First-principles data

| Formula | System | Functional | Remark | Result |
|---|---|---|---|---|
| gas-phase abstraction Pt(CH3)2(cod) + Br → Pt(cyclo[CH2CH2CHCHCH2CHCHCH])(CH3)2 + HBr | cod: 1,5-cyclooctadiene | transition-state theory with Eckart tunneling on ωB97M-V//ωB97X-D3(BJ) | not checked against measurements | log10 of the high-pressure-limit rate constant (cm³ molecule⁻¹ s⁻¹) at 100 °C -13.3; log10 of the high-pressure-limit rate constant (cm³ molecule⁻¹ s⁻¹) at 200 °C -13.0; log10 of the high-pressure-limit rate constant (cm³ molecule⁻¹ s⁻¹) at 300 °C -12.8; log10 of the high-pressure-limit rate constant (cm³ molecule⁻¹ s⁻¹) at 400 °C -12.6 |
| the gas-phase ligand exchange RhF6 + SiH3N(CH3)2 → Rh(N(CH3)2)F5 + SiH3F | - | transition-state theory with Eckart tunneling on PBE0-D3(BJ)//ωB97X-D3(BJ) | not checked against measurements; in ωB97M-V at 300 °C it's limited by collisions, so only an upper bound; needs a change of spin, so may be far slower; overstated, as the saddle lies below the reactants; a path in another spin may be far faster | log10 k<sub>inf</sub> (quartet channel, T = 100 °C, k<sub>inf</sub> in cm3 molecule-1 s-1) -9.5; log10 k<sub>inf</sub> (quartet channel, T = 200 °C, k<sub>inf</sub> in cm3 molecule-1 s-1) -9.5; log10 k<sub>inf</sub> (quartet channel, T = 300 °C, k<sub>inf</sub> in cm3 molecule-1 s-1) -9.4; log10 k<sub>inf</sub> (quartet channel, T = 400 °C, k<sub>inf</sub> in cm3 molecule-1 s-1) -9.4 |
| homogeneous gas-phase protolytic reaction between WCl<sub>5</sub> and CH<sub>3</sub>CH<sub>2</sub>OH producing W(CH<sub>3</sub>CH<sub>2</sub>O)Cl<sub>4</sub> and HCl | - | transition-state theory with Eckart tunneling on PBE0-D3(BJ)//ωB97X-D3(BJ) | the same calculation in ωB97M-V missed its lab check on rates; overstated, as the saddle lies below the reactants; strong spin-orbit coupling is left out | log10 of the high-pressure-limit rate constant (cm³ molecule⁻¹ s⁻¹) at 100 °C -12.6; log10 of the high-pressure-limit rate constant (cm³ molecule⁻¹ s⁻¹) at 200 °C -13.0; log10 of the high-pressure-limit rate constant (cm³ molecule⁻¹ s⁻¹) at 300 °C -13.2; log10 of the high-pressure-limit rate constant (cm³ molecule⁻¹ s⁻¹) at 400 °C -13.4 |
| vapor-phase oxidative addition (OA) step Pt(CH<sub>3</sub>)<sub>2</sub>(CO)<sub>2</sub> + CH<sub>3</sub>OH → PtH(CH<sub>3</sub>O)(CH<sub>3</sub>)<sub>2</sub>(CO)<sub>2</sub> | - | transition-state theory with Eckart tunneling on PW6B95-D3(BJ)//ωB97X-D3(BJ) | the same calculation in ωB97M-V missed its lab check on rates; may be far slower at low pressure | log10 of the high-pressure-limit rate constant (cm³ molecule⁻¹ s⁻¹) at 100 °C -54.3; log10 of the high-pressure-limit rate constant (cm³ molecule⁻¹ s⁻¹) at 200 °C -46.1; log10 of the high-pressure-limit rate constant (cm³ molecule⁻¹ s⁻¹) at 300 °C -40.6; log10 of the high-pressure-limit rate constant (cm³ molecule⁻¹ s⁻¹) at 400 °C -36.7 |